Computed values

| Compound | Space group | Theory | Remark | Energy of mixing from Ni6TiGe4 and Ni6TiSi4 in the P-6m2 structure [meV/atom] |
|---|---|---|---|---|
| Ni6TiSiGe3 | No. 187 | LAK | doubtful: it includes the strain energy of another functional's geometry | -17.76 |